Relaxed structures from a DFT study of these cases:
- B on C's site with added H near the interface of SiO2 on 4H-SiC(11-20)
- B on C's site near the interface of SiO2 on 4H-SiC(11-20)

They can include metastable forms and reference structures, such as a clean host or a free molecule. Learned potentials proposed many of the starting structures, and made any amorphous part.

A periodic cell (BC79H5O57Si106, charge +3, net moment 1 μB), relaxed in HSE06:
248
Lattice="10.6618 0 0 0 10.0772 0 0.455 0.5969 26.1351" pbc="T T T"
C 8.095 2.097 0.521
Si 2.808 0.149 0.616
C 2.834 2.067 0.564
C 4.559 7.066 0.643
C 6.417 9.506 0.64
Si 8.117 0.2 0.724
Si 4.573 5.176 0.702
C 10.062 7.208 0.735
Si 6.353 7.606 0.659
C 1.092 9.502 0.745
Si 1.03 2.624 0.761
Si 6.327 2.715 0.764
C 0.943 4.517 0.762
C 6.337 4.585 0.815
Si 9.93 5.338 0.769
Si 1.187 7.657 0.876
Si 9.029 2.714 2.117
Si 5.459 0.13 2.166
Si 0.137 0.158 2.208
Si 3.708 2.653 2.163
C 3.695 4.535 2.224
C 7.286 7.091 2.212
Si 3.731 7.698 2.231
Si 9.059 7.756 2.221
C 3.686 9.601 2.182
C 9.029 9.642 2.224
C 0.128 2.04 2.252
C 5.467 2.018 2.251
C 9.037 4.603 2.253
Si 1.924 5.145 2.264
Si 7.261 5.209 2.294
C 2 7.013 2.352
Si 2.813 0.15 3.72
Si 8.142 0.178 3.74
C 2.806 2.041 3.721
C 8.146 2.069 3.705
Si 6.396 7.714 3.744
C 1.044 9.59 3.744
C 6.374 9.596 3.719
Si 1.026 2.663 3.769
Si 6.366 2.664 3.761
C 1.031 4.542 3.796
C 6.364 4.553 3.8
Si 4.595 5.181 3.754
Si 9.927 5.194 3.779
C 4.631 7.08 3.754
C 9.933 7.094 3.766
Si 1.051 7.702 3.79
Si 0.15 0.149 5.272
Si 5.483 0.147 5.256
C 0.145 2.037 5.305
C 5.481 2.038 5.3
Si 3.705 2.664 5.257
Si 9.036 2.672 5.26
C 3.707 4.553 5.297
C 9.037 4.558 5.309
Si 1.935 5.183 5.298
Si 7.264 5.187 5.306
C 1.944 7.077 5.311
C 7.274 7.081 5.293
Si 3.717 7.705 5.269
Si 9.042 7.713 5.283
C 3.71 9.592 5.262
C 9.035 9.603 5.279
C 2.82 2.042 6.81
C 8.148 2.042 6.816
Si 1.042 2.663 6.82
Si 6.375 2.664 6.819
C 1.046 4.549 6.839
C 6.377 4.552 6.848
Si 4.607 5.184 6.815
Si 9.936 5.185 6.82
C 4.61 7.077 6.815
C 9.937 7.081 6.825
Si 1.048 7.706 6.807
Si 6.381 7.706 6.808
C 1.046 9.593 6.818
C 6.377 9.592 6.806
Si 2.821 10.226 6.781
Si 8.15 10.228 6.8
Si 3.716 2.67 8.327
Si 9.043 2.662 8.343
Si 1.943 5.18 8.345
C 1.942 7.075 8.338
Si 3.712 7.706 8.314
Si 9.038 7.704 8.333
C 3.716 9.592 8.325
C 9.043 9.591 8.345
Si 0.15 10.227 8.335
Si 5.493 10.222 8.327
C 0.153 2.038 8.374
C 5.489 2.039 8.375
C 9.048 4.548 8.365
C 3.722 4.556 8.373
Si 7.278 5.182 8.356
C 7.271 7.075 8.361
Si 1.026 7.706 9.819
Si 2.811 10.244 9.814
C 8.159 2.034 9.907
C 2.821 2.056 9.872
Si 1.04 2.657 9.896
Si 6.388 2.657 9.895
C 1.059 4.54 9.895
C 6.399 4.546 9.919
Si 4.633 5.177 9.884
Si 9.945 5.176 9.871
C 4.632 7.068 9.883
C 9.92 7.07 9.882
Si 6.401 7.705 9.879
C 1.047 9.593 9.884
C 6.392 9.588 9.878
Si 8.168 10.218 9.866
C 1.926 7.064 11.31
Si 3.642 7.773 11.25
C 3.709 9.626 11.334
Si 3.717 2.61 11.406
Si 9.053 2.655 11.425
C 9.076 4.544 11.432
Si 1.958 5.17 11.394
Si 7.299 5.168 11.43
Si 9.078 7.702 11.416
C 9.066 9.583 11.415
Si 5.5 10.219 11.386
Si 10.84 10.203 11.429
C 5.499 2.034 11.463
C 10.818 2.019 11.479
C 3.75 4.56 11.461
C 7.264 7.061 11.469
C 2.799 1.933 12.896
Si 10.016 5.18 12.913
Si 1.204 7.678 12.897
C 6.406 9.597 12.919
Si 2.849 10.121 12.917
Si 8.165 10.208 12.919
C 8.153 2.034 13.001
Si 1.075 2.635 12.997
Si 6.381 2.601 13.024
C 1.135 4.525 12.968
C 6.449 4.543 13.026
Si 4.65 4.875 13.03
C 10.044 7.063 12.966
Si 6.376 7.727 12.977
C 1.078 9.543 13.014
B 4.049 7.679 13.31
C 2.691 6.942 13.964
C 3.923 9.188 14.178
Si 3.63 2.424 14.427
Si 9.067 2.708 14.449
Si 2.204 5.211 14.361
Si 9.06 7.719 14.387
C 9.057 9.543 14.419
C 5.411 1.913 14.546
C 9.135 4.629 14.482
Si 7.337 5.253 14.532
Si 5.518 10.101 14.479
Si 10.778 10.176 14.507
C 10.81 2.002 14.574
C 3.826 4.305 14.579
C 7.302 7.118 14.554
Si 3.414 7.897 15.35
H 8.533 9.9 15.313
H 2.947 1.904 15.632
O 1.192 5.279 15.66
Si 10.245 5.266 15.828
O 10.099 7.059 15.788
O 6.261 9.44 15.79
O 0.474 2.494 15.921
O 5.552 2.542 15.853
O 6.454 4.92 15.864
O 8.591 2.375 15.996
Si 5.047 4.119 16.017
Si 6.352 7.82 16.045
O 0.528 9.484 15.976
O 4.779 7.324 16.075
O 2.321 7.853 16.571
Si 0.685 8.008 16.572
Si 9.851 2.819 16.944
O 9.881 4.464 17.175
O 4.312 4.49 17.386
O 7.107 7.524 17.445
H 2.905 8.014 18.025
O 0.434 7.465 18.053
O 9.837 2.108 18.355
Si 4.311 4.362 19.001
Si 7.109 8.121 18.968
O 2.844 8.174 19.015
O 5.591 8.753 19.082
O 8.4 9.11 19.066
O 3.832 2.887 19.365
Si 1.166 7.916 19.433
O 5.814 4.593 19.504
O 3.678 10.46 19.561
O 7.694 2.816 19.719
O 3.322 5.455 19.675
O 0.428 9.292 19.729
Si 9.21 2.325 19.847
Si 4.197 8.995 19.822
O 7.307 7.108 20.177
Si 9.522 9.485 20.201
Si 3.202 1.74 20.283
O 1.602 1.908 20.295
O 1.222 6.76 20.504
O 9.272 0.919 20.606
Si 6.743 3.801 20.57
O 10.116 3.314 20.724
Si 2.357 5.673 20.975
Si 0.889 2.918 21.347
O 7.655 4.86 21.344
O 4.137 8.483 21.313
O 1.704 4.305 21.417
O 9.478 8.559 21.476
O 5.825 3.063 21.633
Si 7.217 6.37 21.624
O 3.674 1.72 21.811
O 5.69 6.495 22.11
O 3.125 6.294 22.234
Si 4.357 7.309 22.443
Si 4.973 2.166 22.658
O 0.926 2.235 22.806
O 8.159 6.92 22.799
O 5.824 0.872 23.038
Si 8.895 8.344 22.959
O 7.83 9.484 23.287
O 8.022 1.999 23.935
O 4.414 7.953 23.892
Si 7.112 0.659 23.997
O 4.546 2.97 23.968
O 10.131 8.294 23.985
O 10.013 3.727 24.055
Si 0.825 3.087 24.188
O 2.203 3.959 24.325
O 7.583 4.538 24.446
Si 8.616 3.27 24.755
Si 3.634 3.66 25.102
Si 3.964 8.358 25.389
Si 10.311 8.984 25.431
O 4.303 5.09 25.519
Si 7.778 5.77 25.512
O 7.459 7.393 25.469
O 0.977 9.948 25.539
O 3.869 9.988 25.474
O 9.15 10.107 25.539
O 6.437 10.514 25.463
O 0.744 2.426 25.658
H 5.997 2.897 25.735
O 9.386 5.629 25.673
O 2.482 7.735 25.688
H 1.923 5.511 26.025

A periodic cell (BC79H5O57Si106, charge +3, net moment 1 μB), relaxed in HSE06:
248
Lattice="10.6618 0 0 0 10.0772 0 0.455 0.5969 26.1351" pbc="T T T"
C 8.1 2.1 0.526
Si 2.812 0.151 0.613
C 2.842 2.07 0.562
C 4.562 7.071 0.645
C 6.42 9.511 0.649
Si 8.121 0.203 0.729
Si 4.577 5.182 0.705
C 10.065 7.21 0.738
Si 6.354 7.611 0.663
C 1.094 9.504 0.744
Si 1.037 2.625 0.756
Si 6.332 2.719 0.765
C 0.946 4.52 0.764
C 6.341 4.588 0.817
Si 9.934 5.341 0.769
Si 1.19 7.659 0.874
Si 9.033 2.716 2.116
Si 5.462 0.133 2.171
Si 0.14 0.16 2.206
Si 3.712 2.655 2.161
C 3.699 4.538 2.229
C 7.288 7.095 2.218
Si 3.733 7.701 2.228
Si 9.062 7.758 2.22
C 3.689 9.604 2.185
C 9.033 9.644 2.23
C 0.133 2.043 2.251
C 5.472 2.02 2.255
C 9.04 4.606 2.255
Si 1.927 5.148 2.263
Si 7.265 5.212 2.294
C 2.002 7.016 2.354
Si 2.816 0.153 3.719
Si 8.145 0.18 3.742
C 2.809 2.044 3.723
C 8.15 2.071 3.709
Si 6.398 7.716 3.746
C 1.047 9.592 3.746
C 6.377 9.599 3.727
Si 1.03 2.665 3.767
Si 6.37 2.667 3.761
C 1.034 4.544 3.798
C 6.366 4.555 3.803
Si 4.598 5.183 3.754
Si 9.93 5.196 3.778
C 4.633 7.082 3.757
C 9.936 7.096 3.769
Si 1.053 7.704 3.788
Si 5.485 0.149 5.258
Si 0.153 0.15 5.271
C 0.148 2.038 5.306
C 5.484 2.04 5.304
Si 3.708 2.666 5.256
Si 9.039 2.674 5.259
C 3.71 4.555 5.3
C 9.04 4.559 5.312
Si 1.937 5.185 5.297
Si 7.267 5.189 5.306
C 1.946 7.078 5.313
C 7.277 7.083 5.298
Si 3.719 7.707 5.268
Si 9.044 7.715 5.283
C 3.712 9.594 5.266
C 9.037 9.604 5.284
C 2.822 2.043 6.813
C 8.151 2.043 6.82
Si 1.044 2.665 6.818
Si 6.378 2.665 6.82
C 1.048 4.55 6.84
Si 4.609 5.185 6.815
Si 9.938 5.186 6.819
C 4.613 7.077 6.818
C 9.939 7.082 6.829
Si 1.05 7.707 6.806
Si 6.383 7.707 6.809
C 1.048 9.595 6.821
C 6.379 9.593 6.813
Si 2.823 10.227 6.781
Si 8.152 10.229 6.801
C 6.379 4.553 6.851
Si 3.718 2.671 8.328
Si 9.045 2.663 8.342
Si 1.944 5.181 8.343
C 1.943 7.075 8.338
Si 3.712 7.707 8.311
Si 9.039 7.705 8.334
C 3.718 9.592 8.33
Si 0.152 10.228 8.336
Si 5.495 10.223 8.329
C 0.155 2.038 8.375
C 5.491 2.039 8.38
C 9.05 4.549 8.368
C 3.724 4.557 8.376
Si 7.28 5.182 8.356
C 7.273 7.075 8.366
C 9.044 9.591 8.35
Si 1.024 7.706 9.816
Si 2.81 10.244 9.814
C 8.161 2.035 9.912
C 2.823 2.056 9.877
Si 1.04 2.657 9.895
Si 6.391 2.658 9.895
C 1.059 4.54 9.895
C 6.4 4.547 9.922
Si 4.634 5.176 9.884
Si 9.946 5.177 9.871
C 4.635 7.067 9.886
C 9.919 7.071 9.886
Si 6.404 7.703 9.883
C 1.048 9.593 9.889
C 6.395 9.587 9.888
Si 8.173 10.219 9.868
Si 3.636 7.772 11.24
C 1.925 7.065 11.305
C 3.711 9.624 11.341
Si 3.717 2.611 11.408
Si 9.056 2.657 11.426
C 9.077 4.545 11.436
Si 1.958 5.17 11.391
Si 7.301 5.169 11.43
Si 9.081 7.702 11.422
C 9.068 9.584 11.421
Si 5.499 10.22 11.385
Si 10.843 10.201 11.434
C 5.5 2.034 11.468
C 10.819 2.017 11.48
C 3.749 4.559 11.463
C 7.266 7.062 11.479
C 2.801 1.929 12.9
Si 10.017 5.181 12.916
Si 1.213 7.672 12.897
C 6.417 9.592 12.934
Si 2.844 10.118 12.919
Si 8.176 10.215 12.922
C 8.155 2.039 13.007
Si 1.074 2.636 12.995
Si 6.387 2.61 13.018
C 1.136 4.523 12.963
C 6.443 4.548 13.029
Si 4.639 4.878 13.036
C 10.047 7.063 12.972
Si 6.353 7.714 12.979
C 1.081 9.538 13.028
B 4.093 7.665 13.305
C 2.737 6.916 13.921
C 3.928 9.175 14.183
Si 3.62 2.425 14.432
Si 2.205 5.207 14.356
Si 9.081 7.719 14.407
C 9.057 9.544 14.416
Si 5.475 10.128 14.412
C 5.415 1.923 14.549
Si 9.072 2.716 14.455
C 9.133 4.638 14.488
Si 7.342 5.25 14.525
Si 10.78 10.185 14.525
C 10.813 2.012 14.57
C 3.826 4.293 14.588
C 7.304 7.127 14.559
Si 3.385 7.878 15.348
H 8.564 9.91 15.322
H 2.962 1.883 15.643
O 1.184 5.286 15.637
Si 10.245 5.291 15.838
O 10.076 7.076 15.789
O 0.484 2.509 15.911
O 5.58 2.54 15.856
O 6.437 4.954 15.861
O 6.255 9.452 15.863
O 8.603 2.373 16.002
Si 5.041 4.12 16.032
O 0.475 9.536 16.012
O 4.774 7.314 16.055
Si 6.355 7.644 16.085
O 2.252 7.84 16.465
Si 0.673 8.056 16.61
H 6.181 9.98 16.675
Si 9.872 2.825 16.952
O 9.884 4.47 17.173
O 4.319 4.492 17.392
O 7.118 7.469 17.472
O 0.411 7.499 18.06
O 9.864 2.102 18.351
Si 4.313 4.374 19.021
Si 7.051 8.105 19.015
O 5.552 8.755 18.958
O 8.359 9.07 19.068
O 2.823 8.217 19.163
O 3.85 2.893 19.356
Si 1.247 7.937 19.42
O 5.83 4.595 19.492
O 3.792 10.489 19.594
O 7.729 2.838 19.688
O 3.329 5.456 19.684
O 0.401 9.271 19.742
Si 9.231 2.308 19.85
Si 4.143 8.948 19.786
Si 9.51 9.448 20.192
Si 3.24 1.737 20.286
O 1.636 1.904 20.292
O 7.186 7.13 20.252
O 1.134 6.699 20.431
O 9.235 0.89 20.578
Si 6.769 3.805 20.554
O 10.143 3.283 20.73
Si 2.315 5.707 20.945
Si 0.93 2.918 21.344
O 7.678 4.867 21.331
O 4.383 8.498 21.302
O 1.73 4.311 21.431
O 9.415 8.54 21.479
O 5.871 3.046 21.618
Si 7.171 6.342 21.681
O 3.673 1.778 21.828
O 3.068 6.41 22.176
O 5.654 6.366 22.209
Si 4.375 7.319 22.423
Si 4.989 2.191 22.655
O 0.943 2.235 22.808
O 8.119 6.913 22.843
Si 8.867 8.336 22.969
O 5.814 0.889 23.061
O 7.813 9.479 23.319
O 8.028 1.996 23.945
O 4.413 7.952 23.888
Si 7.102 0.665 24.007
O 4.578 3.011 23.966
O 10.116 8.293 23.986
O 10.021 3.726 24.06
Si 0.835 3.087 24.182
O 2.21 3.963 24.332
O 7.588 4.535 24.453
Si 8.625 3.269 24.756
Si 3.646 3.67 25.097
Si 3.966 8.356 25.377
Si 10.311 8.983 25.426
O 4.3 5.101 25.531
Si 7.782 5.773 25.51
O 7.466 7.397 25.481
O 0.982 9.944 25.539
O 3.872 9.987 25.477
O 6.436 10.532 25.481
O 9.157 10.111 25.55
O 0.752 2.425 25.656
H 5.999 2.902 25.739
O 9.389 5.631 25.676
O 2.486 7.733 25.693
H 1.926 5.514 26.027

A periodic cell (BC79H5O57Si106, charge +2), relaxed in HSE06:
248
Lattice="10.6618 0 0 0 10.0772 0 0.455 0.5969 26.1351" pbc="T T T"
C 8.091 2.103 0.523
Si 2.802 0.155 0.621
C 2.827 2.073 0.568
C 4.553 7.072 0.638
C 6.412 9.511 0.64
Si 8.112 0.205 0.728
Si 4.567 5.181 0.706
C 10.057 7.215 0.737
Si 6.347 7.611 0.663
C 1.086 9.509 0.748
Si 1.023 2.63 0.766
Si 6.322 2.721 0.77
C 0.937 4.523 0.764
C 6.332 4.59 0.817
Si 9.924 5.344 0.776
Si 1.182 7.663 0.879
Si 9.022 2.719 2.125
Si 5.453 0.136 2.17
Si 0.132 0.163 2.214
Si 3.701 2.659 2.17
C 3.689 4.541 2.226
C 7.279 7.096 2.213
Si 3.725 7.704 2.233
Si 9.053 7.761 2.226
C 3.68 9.607 2.182
C 9.023 9.647 2.224
C 0.121 2.046 2.254
C 5.462 2.023 2.253
C 9.031 4.609 2.256
Si 1.917 5.151 2.271
Si 7.255 5.214 2.301
C 1.994 7.019 2.352
Si 2.807 0.156 3.725
Si 8.135 0.183 3.746
C 2.799 2.048 3.722
C 8.14 2.075 3.706
C 1.037 9.596 3.745
C 6.368 9.602 3.719
Si 1.02 2.669 3.776
Si 6.359 2.67 3.768
C 1.025 4.548 3.799
C 6.357 4.558 3.803
Si 4.588 5.188 3.761
Si 9.92 5.2 3.786
C 4.624 7.086 3.752
C 9.926 7.1 3.766
Si 1.044 7.707 3.795
Si 6.389 7.719 3.751
Si 0.144 0.154 5.279
Si 5.476 0.152 5.263
C 0.139 2.043 5.306
C 5.474 2.044 5.302
Si 3.698 2.671 5.266
Si 9.029 2.678 5.268
C 3.701 4.56 5.3
C 9.03 4.563 5.312
Si 1.928 5.189 5.307
Si 7.257 5.193 5.316
C 1.936 7.083 5.311
C 7.266 7.087 5.294
Si 3.711 7.711 5.275
Si 9.034 7.718 5.29
C 3.702 9.599 5.261
C 9.027 9.608 5.279
Si 2.816 0.154 6.789
Si 8.142 0.155 6.807
C 2.813 2.049 6.812
C 8.141 2.047 6.817
Si 1.036 2.669 6.828
Si 6.367 2.669 6.829
C 1.04 4.555 6.841
Si 4.599 5.194 6.826
Si 9.929 5.19 6.829
C 4.599 7.086 6.812
C 9.928 7.086 6.825
Si 1.042 7.711 6.815
Si 6.37 7.711 6.817
C 1.038 9.6 6.816
C 6.37 9.598 6.806
C 6.37 4.558 6.851
Si 3.709 2.682 8.338
C 1.932 7.081 8.335
Si 3.708 7.711 8.332
Si 9.025 7.707 8.339
C 3.707 9.601 8.321
C 9.035 9.594 8.344
Si 0.144 10.231 8.342
Si 5.484 10.226 8.336
C 0.147 2.043 8.374
C 5.483 2.044 8.377
Si 9.037 2.665 8.35
C 3.718 4.566 8.377
C 9.041 4.551 8.367
Si 1.938 5.188 8.356
Si 7.268 5.186 8.368
C 7.259 7.079 8.363
Si 1.017 7.709 9.825
Si 2.81 10.261 9.823
C 8.154 2.033 9.906
C 2.817 2.076 9.875
Si 1.039 2.664 9.902
Si 6.38 2.66 9.906
C 1.053 4.546 9.9
C 6.392 4.548 9.923
Si 4.623 5.196 9.903
Si 9.941 5.179 9.877
C 4.615 7.081 9.875
C 9.906 7.073 9.876
Si 6.381 7.703 9.892
C 1.042 9.6 9.878
C 6.385 9.589 9.88
Si 8.16 10.216 9.871
C 1.909 7.071 11.293
Si 3.65 7.775 11.312
C 3.697 9.64 11.308
Si 3.72 2.642 11.419
Si 9.049 2.648 11.429
C 9.073 4.537 11.433
Si 1.966 5.183 11.402
Si 7.291 5.161 11.444
Si 9.064 7.694 11.417
C 9.063 9.577 11.412
Si 5.482 10.215 11.392
Si 10.839 10.195 11.429
C 5.497 2.036 11.467
C 10.814 2.012 11.477
C 3.757 4.583 11.484
C 7.251 7.054 11.477
C 2.801 1.925 12.895
Si 10.018 5.168 12.912
Si 1.209 7.657 12.885
C 6.402 9.571 12.917
Si 2.865 10.102 12.902
Si 8.156 10.195 12.916
C 8.144 2.022 12.997
Si 1.079 2.623 12.995
Si 6.371 2.62 13.026
C 1.131 4.507 12.971
C 6.444 4.54 13.036
C 10.041 7.05 12.958
Si 6.35 7.684 13.007
C 1.084 9.53 13.006
Si 4.653 5.067 13.074
B 4.135 7.472 13.214
C 2.677 6.88 13.945
C 3.942 9.166 14.158
Si 3.64 2.431 14.414
Si 9.064 2.689 14.44
Si 2.201 5.169 14.378
Si 9.067 7.707 14.379
C 9.063 9.53 14.413
C 5.415 1.901 14.543
C 9.141 4.61 14.482
Si 7.345 5.238 14.53
Si 5.522 10.085 14.476
Si 10.787 10.161 14.494
C 10.807 1.985 14.571
C 3.836 4.301 14.582
C 7.326 7.101 14.566
Si 3.46 7.841 15.279
H 8.541 9.885 15.308
H 2.957 1.902 15.619
O 1.191 5.238 15.683
Si 10.245 5.246 15.824
O 10.122 7.039 15.775
O 6.273 9.426 15.791
O 0.467 2.472 15.926
O 5.556 2.528 15.856
O 6.465 4.903 15.868
O 8.584 2.357 15.991
Si 5.051 4.107 16.003
Si 6.367 7.805 16.037
O 0.545 9.464 15.962
O 4.801 7.301 16.082
O 2.358 7.829 16.523
Si 0.725 7.981 16.53
Si 9.841 2.806 16.933
O 9.867 4.449 17.177
O 4.333 4.473 17.39
O 7.119 7.518 17.449
O 0.47 7.457 18.023
H 2.918 8.017 17.953
O 9.821 2.101 18.353
Si 4.332 4.356 18.995
Si 7.125 8.124 18.959
O 2.872 8.174 18.958
O 5.615 8.774 19.082
O 8.421 9.105 19.068
O 3.854 2.886 19.386
Si 1.201 7.916 19.392
O 5.831 4.591 19.514
O 3.674 10.455 19.561
O 3.346 5.452 19.674
O 0.453 9.284 19.709
Si 9.214 2.315 19.847
O 7.691 2.791 19.759
Si 4.203 8.987 19.791
O 7.31 7.118 20.18
Si 9.552 9.478 20.19
Si 3.21 1.736 20.286
O 1.612 1.913 20.297
O 1.258 6.776 20.483
O 9.305 0.91 20.608
Si 6.748 3.801 20.588
O 10.118 3.314 20.718
Si 2.374 5.676 20.962
Si 0.893 2.927 21.34
O 4.131 8.463 21.281
O 1.702 4.316 21.404
O 7.664 4.867 21.352
O 9.509 8.558 21.473
Si 7.224 6.379 21.624
O 5.819 3.089 21.66
O 3.682 1.708 21.815
O 5.702 6.509 22.125
O 3.137 6.283 22.233
Si 4.358 7.314 22.434
Si 4.973 2.167 22.666
O 0.928 2.251 22.804
O 8.171 6.93 22.795
O 5.835 0.877 23.035
Si 8.911 8.352 22.95
O 7.846 9.496 23.273
O 8.026 2.007 23.938
O 4.396 7.972 23.879
Si 7.122 0.662 23.996
O 4.535 2.956 23.981
O 10.136 8.302 23.988
O 10.011 3.736 24.056
Si 0.824 3.099 24.187
O 2.201 3.971 24.325
O 7.581 4.545 24.449
Si 8.616 3.278 24.762
Si 3.629 3.662 25.11
Si 3.957 8.366 25.385
Si 10.306 8.99 25.436
O 4.302 5.093 25.519
Si 7.773 5.776 25.517
O 7.454 7.399 25.469
O 0.969 9.958 25.542
O 3.863 9.997 25.475
O 9.142 10.112 25.539
O 6.439 10.512 25.456
O 0.742 2.435 25.655
H 5.996 2.902 25.737
O 9.382 5.635 25.676
O 2.475 7.745 25.686
H 1.917 5.517 26.028

A periodic cell (C80H4O57Si106), relaxed in r2SCAN:
247
Lattice="10.6618 0 0 0 10.0772 0 0.455 0.5969 26.1351" pbc="T T T"
C 8.09 2.091 0.512
Si 2.808 0.144 0.611
C 2.831 2.064 0.554
C 4.554 7.064 0.639
C 6.414 9.503 0.646
Si 8.114 0.195 0.722
Si 1.022 2.613 0.749
Si 4.568 5.175 0.699
C 10.056 7.203 0.727
Si 6.346 7.605 0.657
C 1.093 9.495 0.746
Si 6.322 2.709 0.761
C 0.934 4.509 0.751
C 6.334 4.581 0.8
Si 9.922 5.332 0.761
Si 1.183 7.649 0.864
Si 9.023 2.706 2.119
Si 0.132 0.149 2.212
Si 5.453 0.124 2.177
C 0.125 2.032 2.242
C 5.463 2.013 2.248
Si 3.701 2.646 2.165
C 3.689 4.529 2.217
C 9.031 4.596 2.244
C 7.278 7.085 2.209
Si 3.725 7.691 2.232
Si 9.054 7.747 2.222
C 3.68 9.595 2.182
C 9.022 9.634 2.223
Si 1.916 5.137 2.261
Si 7.253 5.201 2.291
C 1.99 7.006 2.342
Si 2.808 0.139 3.734
C 2.801 2.031 3.719
C 8.141 2.059 3.704
C 1.036 9.579 3.746
C 6.367 9.587 3.726
Si 8.137 0.166 3.752
Si 1.02 2.651 3.774
Si 6.359 2.654 3.77
C 1.024 4.532 3.788
C 6.358 4.543 3.795
Si 4.587 5.17 3.76
Si 9.918 5.183 3.783
C 4.622 7.07 3.751
C 9.924 7.084 3.763
Si 1.045 7.69 3.795
Si 6.388 7.703 3.754
Si 0.145 0.134 5.292
Si 5.476 0.133 5.281
C 0.14 2.023 5.303
C 5.476 2.026 5.302
Si 3.697 2.648 5.274
Si 9.029 2.659 5.275
C 3.7 4.538 5.291
C 9.031 4.545 5.307
Si 1.926 5.168 5.306
Si 7.255 5.173 5.318
C 1.935 7.063 5.308
C 7.265 7.07 5.295
Si 3.711 7.69 5.284
Si 9.034 7.699 5.298
C 3.701 9.579 5.274
C 9.026 9.59 5.286
C 2.814 2.021 6.814
C 8.143 2.028 6.822
Si 1.036 2.644 6.838
Si 6.366 2.648 6.843
C 1.039 4.532 6.834
C 6.371 4.537 6.848
Si 4.597 5.165 6.828
Si 9.928 5.17 6.835
C 4.599 7.059 6.812
C 9.927 7.067 6.829
Si 1.043 7.688 6.825
Si 6.371 7.689 6.831
C 1.036 9.576 6.829
C 6.367 9.576 6.822
Si 2.816 10.204 6.821
Si 8.143 10.211 6.828
C 1.93 7.056 8.336
Si 3.712 7.679 8.346
C 0.148 2.018 8.378
C 5.486 2.02 8.384
Si 3.705 2.637 8.359
Si 9.037 2.645 8.368
C 3.714 4.527 8.361
C 9.042 4.532 8.366
Si 1.937 5.159 8.358
Si 7.269 5.165 8.379
C 7.264 7.061 8.369
Si 9.029 7.688 8.36
C 3.705 9.566 8.357
C 9.032 9.576 8.363
Si 0.148 10.206 8.373
Si 5.482 10.2 8.372
Si 1.024 7.683 9.848
C 2.819 1.998 9.885
C 8.157 2.02 9.918
Si 1.046 2.627 9.919
Si 6.378 2.639 9.932
C 1.052 4.514 9.886
C 6.399 4.529 9.922
Si 4.62 5.149 9.896
Si 9.942 5.16 9.89
C 4.623 7.042 9.861
C 9.908 7.057 9.894
Si 6.383 7.685 9.914
C 1.033 9.57 9.911
C 6.375 9.572 9.912
Si 2.82 10.183 9.91
Si 8.152 10.201 9.908
C 1.941 7.035 11.289
Si 3.711 2.609 11.421
C 3.739 4.484 11.415
C 9.079 4.54 11.438
Si 1.976 5.143 11.389
Si 3.702 7.653 11.362
C 3.702 9.54 11.438
C 9.042 9.577 11.448
C 5.495 2.016 11.48
C 10.818 2.013 11.491
Si 9.052 2.645 11.454
Si 7.29 5.17 11.459
C 7.231 7.066 11.503
Si 9.057 7.695 11.45
Si 5.468 10.192 11.461
Si 10.832 10.189 11.481
C 2.804 1.962 12.904
Si 10.035 5.189 12.922
Si 1.277 7.686 12.882
C 8.145 2.027 13.011
Si 1.1 2.654 13.011
Si 6.379 2.651 13.045
C 1.15 4.542 12.968
C 6.448 4.545 13.015
Si 4.64 5.071 12.969
C 4.357 6.922 12.954
C 10.069 7.069 12.974
Si 6.245 7.715 13.048
C 1.082 9.546 13.041
C 6.335 9.594 13.004
Si 8.108 10.195 12.969
Si 2.87 10.152 13.065
C 2.896 6.969 13.854
Si 3.642 2.466 14.448
Si 2.269 5.259 14.359
Si 9.059 7.728 14.393
C 9.058 9.549 14.434
Si 9.062 2.715 14.452
C 3.856 4.345 14.536
C 9.138 4.636 14.481
Si 7.332 5.279 14.514
C 7.309 7.138 14.547
Si 10.784 10.181 14.54
C 5.446 1.993 14.566
C 10.809 2.011 14.566
C 3.732 9.659 14.573
Si 5.433 10.189 14.601
Si 3.469 8.035 15.226
H 8.532 9.884 15.335
O 1.196 5.31 15.615
H 2.929 2.087 15.675
Si 10.254 5.301 15.813
O 10.069 7.074 15.788
O 6.32 9.488 15.826
O 0.491 2.511 15.93
O 5.571 2.632 15.894
O 6.472 4.975 15.871
O 8.597 2.392 16.013
Si 5.038 4.205 15.978
O 4.806 7.385 15.984
Si 6.367 7.86 16.031
O 0.466 9.543 16.045
O 2.252 7.749 16.3
Si 0.718 8.034 16.542
Si 9.872 2.845 16.935
O 9.909 4.488 17.174
O 4.322 4.581 17.373
O 7.119 7.511 17.44
O 0.471 7.5 18.024
O 9.868 2.129 18.354
Si 7.094 8.14 18.943
Si 4.334 4.419 18.972
O 2.873 8.226 19.108
O 5.599 8.777 19.051
O 8.41 9.107 19.059
O 3.86 2.942 19.352
Si 1.295 7.954 19.358
O 5.847 4.614 19.493
O 3.785 10.515 19.594
O 7.717 2.804 19.724
O 3.367 5.487 19.704
O 0.459 9.292 19.723
Si 9.239 2.315 19.839
Si 4.162 8.975 19.765
Si 3.239 1.775 20.249
O 7.281 7.141 20.19
Si 9.564 9.468 20.161
O 1.631 1.948 20.261
O 1.181 6.753 20.43
Si 6.77 3.812 20.548
O 9.306 0.907 20.597
O 10.126 3.32 20.73
Si 2.339 5.735 20.94
Si 0.922 2.952 21.316
O 7.686 4.87 21.33
O 4.306 8.549 21.319
O 1.719 4.347 21.432
O 9.472 8.565 21.466
O 5.871 3.079 21.642
Si 7.202 6.371 21.608
O 3.653 1.813 21.81
O 5.679 6.428 22.14
O 3.09 6.396 22.206
Si 4.381 7.345 22.399
Si 4.975 2.196 22.635
O 0.938 2.245 22.78
O 8.138 6.919 22.805
Si 8.883 8.342 22.93
O 5.794 0.88 23.035
O 7.816 9.478 23.292
O 8.011 1.991 23.922
O 4.444 7.947 23.888
Si 7.085 0.655 23.978
O 4.571 2.988 23.972
O 10.01 3.725 24.046
O 10.113 8.285 23.977
Si 0.828 3.085 24.159
O 2.204 3.964 24.314
O 7.576 4.534 24.428
Si 8.61 3.262 24.737
Si 3.636 3.662 25.09
Si 3.97 8.348 25.368
Si 10.303 8.975 25.418
O 4.293 5.098 25.514
Si 7.768 5.772 25.49
O 7.453 7.399 25.461
O 0.977 9.937 25.517
O 3.864 9.983 25.466
O 9.152 10.109 25.536
O 6.421 10.517 25.456
O 0.745 2.417 25.634
H 5.996 2.891 25.732
O 9.379 5.634 25.657
O 2.483 7.727 25.675
H 1.914 5.503 26.015
